## SnGeS$_3$ (space group P2$_1$/c), 2D form, 1-layer-thick film
LDA results
valence band maximum below the vacuum level: 5.74 eV

## trigonal K$_2$SiH$_6$, (11$\bar{2}$0) face, 7.9 Å thick
HSE06 results
valence band maximum below the vacuum level: 4.41 eV